First-principles data

According to r2SCAN, Ta2Co3Ag2 (R3m, rhombohedral) has a density of 11.78 g/cm³, a mean distance to the nearest neighbour of 2.690 Å, a lattice constant a of 2.809 Å, a lattice constant c of 46.69 Å and a mean distance from the Ta site to its 12 nearest neighbours of 2.779 Å.

According to PBEsol, Au3Sn4 (R-3m, rhombohedral) has a density of 10.78 g/cm³, a mean distance to the nearest neighbour of 2.802 Å, a lattice constant a of 4.365 Å, a lattice constant c of 29.85 Å and a mean distance from the Au site to its 8 nearest neighbours of 3.032 Å.

At the r2SCAN level, Sc4TaTiCo6 (I4/mmm, tetragonal) (remark: doubtful) shows a density of 7.038 g/cm³, a mean distance to the nearest neighbour of 2.642 Å, a lattice constant a of 4.369 Å, a lattice constant c of 18.84 Å and a mean distance from the Ti site to its 8 nearest neighbours of 2.593 Å.

At the r2SCAN level, Mo3Ag4Cu (P2/m) shows a density of 10.18 g/cm³, a mean distance to the nearest neighbour of 2.610 Å, a lattice constant a of 5.256 Å, a lattice constant b of 2.645 Å, a lattice constant c of 9.213 Å and a β of the conventional cell of 94.28 °.

At the r2SCAN level, Mg2HfO4 (C2/m) shows a density of 5.468 g/cm³, a mean distance to the nearest neighbour of 1.975 Å, a lattice constant a of 10.95 Å, a lattice constant b of 3.290 Å, a lattice constant c of 5.117 Å and a β of the conventional cell of 106.4 °.

According to r²SCAN+D3(BJ), C18H10Te2 (P2_1/c, monoclinic) has a density of 2.325 g/cm³, a mean distance to the nearest neighbour of 1.232 Å, a lattice constant a of 8.539 Å, a lattice constant b of 6.495 Å, a lattice constant c of 14.22 Å and a β of the conventional cell of 119.3 °.

At the PBEsol level, ordered Zn0.4Cd0.2Hg0.4Se0.4Te0.6 (P1, triclinic) (P1 chemical order, 59% hetero-pairs) shows a density of 6.728 g/cm³, a mean distance to the nearest neighbour of 2.580 Å, a lattice constant a of 7.528 Å, a lattice constant b of 8.754 Å and a lattice constant c of 9.739 Å.

At the r2SCAN level, NiRuGe2 (P21/m) shows a density of 9.240 g/cm³, a mean distance to the nearest neighbour of 2.438 Å, a lattice constant a of 5.026 Å, a lattice constant b of 3.077 Å, a lattice constant c of 7.090 Å and a β of the conventional cell of 90.96 °.